First-principles data

[r2SCAN meta-GGA] Ir1 Nb6 W1 in Amm2, No. 38, vanadium atom occupying a Nb lattice site (site 1 of 4), 1 in 24: lattice constant a = 4.561 Å, lattice constant b = 6.475 Å, lattice constant c = 9.180 Å, mean distance from the doped site to its 8 nearest neighbours = 2.780 Å, change in volume per atom = -0.727 %
[r2SCAN+D3(BJ)] Al2 Mg2 S5 in C2/m, No. 12: lattice constant a = 6.349 Å, lattice constant b = 3.669 Å, lattice constant c = 15.15 Å, density = 2.473 g/cm³, mean distance to the nearest neighbour = 2.319 Å, mean distance from Al to its 4 nearest neighbours = 2.278 Å
[r2SCAN meta-GGA] Rh3 Ti1 in Pm-3m, No. 221, As atom occupying a Ti lattice site, 1 in 8: lattice constant a = 3.821 Å, mean distance from the doped site to its 12 nearest neighbours = 2.706 Å, change in volume per atom = 0.014 %
[HSE06 hybrid DFT] Cl2 Cs1 in I4/mmm, No. 139: lattice constant a = 4.877 Å, lattice constant c = 21.63 Å, density = 2.631 g/cm³, mean distance to the nearest neighbour = 2.798 Å, shortest distance between two atoms = 2.066 Å
[HSE06+D3] Mo1 Re1 Se6 Ta1 in Cm, No. 8: lattice constant a = 13.34 Å, lattice constant b = 3.289 Å, lattice constant c = 10.03 Å, density = 8.403 g/cm³, mean distance to the nearest neighbour = 2.506 Å, β of the conventional cell = 122.7 °
[r2SCAN meta-GGA] Cu4 In1 Y1 in F-43m, No. 216, Ge atom occupying an In lattice site, 1 in 8: lattice constant a = 7.168 Å, mean distance from the doped site to its 16 nearest neighbours = 3.002 Å, change in volume per atom = -0.503 %
[r2SCAN meta-GGA] Cd1 Hg6 Mg1 Se8 in Amm2, No. 38: lattice constant a = 8.716 Å, lattice constant b = 8.703 Å, lattice constant c = 12.29 Å
[r2SCAN meta-GGA] Mg1 Se2 Zn1 in Pmn21, No. 31, Al atom occupying a Zn lattice site, 12.5% Al: lattice constant a = 4.136 Å, lattice constant b = 8.264 Å, lattice constant c = 5.825 Å, mean distance from the doped site to its 4 nearest neighbours = 2.441 Å, change in volume per atom = 1.698 %
[r2SCAN meta-GGA] Ag1 Fr2 I6 Tl1 in Fm-3m, No. 225, Sn atom occupying a Tl lattice site, 1 in 4: lattice constant a = 12.05 Å, mean distance from the doped site to its 6 nearest neighbours = 2.904 Å, change in volume per atom = 0.555 %
[DFT (PBEsol)] GaSe2, sheet: lattice constant a = 3.803 Å, lattice constant b = 7.662 Å, height between the outermost atoms = 2.979 Å
[r2SCAN meta-GGA] InGaAlAs3 in P3m1, Se substituting for As (next to 1 Al and 3 Ga), 1 in 12: lattice constant a = 4.138 Å, lattice constant c = 10.11 Å, mean distance from the doped site to its 4 nearest neighbours = 2.597 Å, change in volume per atom = 1.475 %
[r2SCAN meta-GGA] Au4 Ba8 Rh1 in R-3m, No. 166: lattice constant a = 9.330 Å, lattice constant c = 22.61 Å
[r2SCAN meta-GGA] Al3 In2 N5 in I-4m2, No. 119: lattice constant a = 3.254 Å, lattice constant c = 23.21 Å
[DFT (PBEsol)] Au3 Pd4 Y1 in Pmma, No. 51, Ag atom occupying a Pd lattice site (site 1 of 2), 1 in 16: lattice constant a = 9.253 Å, lattice constant b = 5.919 Å, lattice constant c = 4.875 Å, mean distance from the doped site to its 12 nearest neighbours = 2.881 Å, change in volume per atom = 0.445 %
[r2SCAN meta-GGA] Al5 As2 In1 Sb4 in P3m1, No. 156, Zn atom occupying an Al lattice site (site 3 of 5), 1 in 20: lattice constant a = 4.278 Å, lattice constant c = 21.19 Å, mean distance from the doped site to its 4 nearest neighbours = 2.544 Å, change in volume per atom = -0.344 %
[r2SCAN meta-GGA] Ir5 Mo2 Pt1 in Amm2, No. 38: lattice constant a = 4.407 Å, lattice constant b = 5.527 Å, lattice constant c = 9.531 Å
[r2SCAN meta-GGA] Ni2In3 in P-3m1, Fe substituting for In (11-fold site), 1 in 18: lattice constant a = 4.370 Å, lattice constant c = 5.252 Å, mean distance from the doped site to its 11 nearest neighbours = 2.796 Å, change in volume per atom = -1.297 %
[r2SCAN meta-GGA] Bi2 Ca1 Li2 Na2 in R-3m, No. 166, P atom occupying a Bi lattice site, 1 in 8: lattice constant a = 4.876 Å, lattice constant c = 26.15 Å, mean distance from the doped site to its 3 nearest neighbours = 2.659 Å, change in volume per atom = -3.422 %
[r2SCAN meta-GGA] Hf3Zr2CN4 in I4mm: lattice constant a = 3.235 Å, lattice constant c = 22.89 Å
[r2SCAN meta-GGA] Mg6 Sn2 Sr1 in P4/mmm, No. 123, Bi atom occupying a Sn lattice site, 1 in 8: lattice constant a = 4.634 Å, lattice constant c = 10.88 Å, mean distance from the doped site to its 5 nearest neighbours = 3.008 Å, change in volume per atom = 0.722 %
[r2SCAN meta-GGA] Br4 In1 K2 Na1 in P2/m, No. 10, Pb atom occupying a Na lattice site, 1 in 4: lattice constant a = 7.822 Å, lattice constant b = 4.740 Å, lattice constant c = 7.972 Å, mean distance from the doped site to its 6 nearest neighbours = 3.358 Å, change in volume per atom = 1.867 %
[r2SCAN meta-GGA] HfPt2NiSi4 in Pm, Ge substituting for Si (next to 2 Ni), 1 in 16: lattice constant a = 5.434 Å, lattice constant b = 3.717 Å, lattice constant c = 5.945 Å, mean distance from the doped site to its 2 nearest neighbours = 2.285 Å, change in volume per atom = 0.455 %
[r2SCAN meta-GGA] C1 N4 Si2 in Pc, No. 7, Li atom occupying a Si lattice site, 1 in 8: lattice constant a = 7.338 Å, lattice constant b = 5.539 Å, lattice constant c = 4.967 Å, mean distance from the doped site to its 4 nearest neighbours = 1.952 Å, change in volume per atom = 2.066 %
[r2SCAN meta-GGA] B1 Fe1 Sc2 Zn1 in C2/m, No. 12: lattice constant a = 6.619 Å, lattice constant b = 6.615 Å, lattice constant c = 3.743 Å, density = 4.497 g/cm³, mean distance to the nearest neighbour = 2.284 Å, mean distance from B to its 2 nearest neighbours = 1.872 Å